DFT results

At the DFT (r2SCAN) level, the 99Ru Mössbauer resonance in Ru2CrGa (space group #225) shows an isomer shift against Ru metal (Ru) of -0.32 mm/s, a quadrupole coupling (Ru) of 0.04 mm/s, a field gradient Vzz (Ru) of 0.49 ×10²¹ V/m² and a field gradient's asymmetry (Ru) of 0.00.
At the DFT (r2SCAN) level, the 99Ru Mössbauer resonance in Hf4Ru2In5 (space group #10) shows an isomer shift against Ru metal (Ru) of -0.02 mm/s, a quadrupole coupling (Ru) of 0.62 mm/s, a field gradient Vzz (Ru) of 7.99 ×10²¹ V/m² and a field gradient's asymmetry (Ru) of 0.47.
At the DFT (r2SCAN) level, the 99Ru Mössbauer spectrum of La5Ru2Ga (space group I4/mcm) shows an isomer shift against Ru metal (Ru) of 0.19 mm/s, a quadrupole coupling (Ru) of -0.27 mm/s, a field gradient Vzz (Ru) of -3.51 ×10²¹ V/m² and a field gradient's asymmetry (Ru) of 0.20.
At the DFT (r2SCAN) level, the 99Ru Mössbauer resonance in Sr2CaRuO6 (space group #14) shows an isomer shift against Ru metal (Ru) of 0.34 mm/s, a quadrupole coupling (Ru) of -0.46 mm/s, a field gradient Vzz (Ru) of -5.96 ×10²¹ V/m² and a field gradient's asymmetry (Ru) of 0.07.